First-principles data

With RPBE, we obtain for a single Cu adatom on Ta(110) with Sb in a quarter of its top layer (remark: the same calculation in r2SCAN+rVV10 missed its lab check on metal adatoms; probably depends on the cell's size; the added element's arrangement is assumed) a ΔE_ads from the free atom (negative = exothermic) of -2.971 eV. With ωB97X-D3(BJ), we obtain for the gas-phase reaction between GeCl4 and atomic H yielding GeCl3 and HCl by abstraction a Ge–Cl interatomic distance for the bond that reacts in the first reactant of 2.11 Å, a Mayer bond order of the first reactant's reacting germanium–chlorine bond of 1.12 and a Hirshfeld stockholder charge of the first reactant's germanium atom of 0.42 e. With PBEsol (partly with r2SCAN force constants) + T-matrix and Boltzmann transport, we obtain for a substitutional N impurity at the O site (NO) in wurtzite BeO (P63mc, hexagonal) (q = -1, defect density 1×10²⁰ cm⁻³, without phonon-carrier scattering) (remark: the same calculation in r2SCAN missed its lab check on dopants that give free carriers; the change in the bonds probably reaches beyond the atoms calculated) a ⟨τph-def⁻¹⟩ at 3 THz (mass difference only) of 0.0025 ns⁻¹, a ⟨τph-def⁻¹⟩ at 4 THz (mass difference only) of 0.0081 ns⁻¹, a ⟨τph-def⁻¹⟩ at 6 THz (mass difference only) of 0.043 ns⁻¹, a ⟨τph-def⁻¹⟩ at 8 THz (mass difference only) of 0.16 ns⁻¹, a ⟨τph-def⁻¹⟩ at 12 THz (mass difference only) of 1.3 ns⁻¹ and a ⟨τph-def⁻¹⟩ at 16 THz (mass difference only) of 1.8 ns⁻¹. Calculations on an O atom (bonded to 1 Ga and 3 Zn at 1.86 to 2.07 Å) in a-InGaZnO4 at a low density of 4.75 g/cm³ (no defects, quench #4) with r²SCAN (remark: such values missed their lab check; a learned potential made the glass) yield a C_Q (e²qQ/h) of ¹⁷O of -1.52 MHz and a quadrupole asymmetry parameter η of 0.64. Calculations on bis(ethylcyclopentadienyl)ruthenium adsorbed on a full inhibitor layer of bis(dimethylamino)dimethylsilane (bound by SiMe2(NMe2)2 + H* → SiC4H12N* + C2H7N; 2.3 per nm²) on hydroxylated m-ZrO2(-111) with 4.5 × 10¹⁴ bridging OH/cm² (A = 1.33 nm² per cell) with optB88-vdW//r2SCAN+rVV10 (remark: not checked against measurements; the reference layer relaxed to a lower form) yield an adsorption energy of the intact molecule, negative when bound of -0.78 eV. With ωB97M-V//ωB97X-D3(BJ), we obtain for gaseous Nb(NtBu)F2 (name: (tert-butylimido)difluoroniobium) a Nb 4d character of the vertically ionized orbital of 66 %, a Nb 5s character of the vertically ionized orbital of 24 %, a fraction of the vertically ionized orbital outside the occupied free-atom shells of 5 % and a root-mean-square radius of the orbital emptied on vertical ionisation of 1.5 Å. Calculations on the etch step (*O)2SiCl2 + HCl(g) + H2O(g) → (*O)SiCl3 + *OH + H2O(g) (HCl breaking the Si-O back bond, with H2O as the proton's relay; once the site has reacted with 1 HCl) on amorphous SiO2 with 4.1 OH per nm² (at the Si that starts bonded to O at 1.60, O at 1.61, Cl at 2.02 and Cl at 2.04 Å, whose 1.61 Å bond breaks, 1.45 nm² cell) with RPBE//r2SCAN+rVV10 (remark: r2SCAN+rVV10 missed its lab check on barriers; one patch of a glass that a learned potential made; one site of one small amorphous model; the surface is metastable, as it has a lower form) yield an activation energy from the adsorbed state of 1.19 eV, a transition-state energy relative to the separated reactants of 0.81 eV, a reverse barrier from the adsorbed products of 1.02 eV and a largest forward energy span between any two states of the reaction profile, including desorption of 1.20 eV. Calculations on an adlayer of Cp on Ir(111) (1.61 nm² cell) with r2SCAN+rVV10//rev-vdW-DF2 (remark: not checked against measurements) yield an average formation energy per adsorbate at a coverage of 0.6 nm⁻², relative to gas-phase CH4 and H2 of 4.00 eV, an average formation energy per adsorbate at a coverage of 1.2 nm⁻², relative to gas-phase CH4 and H2 of 4.10 eV, an average formation energy per adsorbate at a coverage of 1.9 nm⁻², relative to gas-phase CH4 and H2 of 4.22 eV, an average formation energy per adsorbate at a coverage of 2.5 nm⁻², relative to gas-phase CH4 and H2 of 4.29 eV, an average formation energy per adsorbate at a coverage of 3.1 nm⁻², relative to gas-phase CH4 and H2 of 4.69 eV and an average formation energy per adsorbate at a coverage of 3.7 nm⁻², relative to gas-phase CH4 and H2 of 5.22 eV.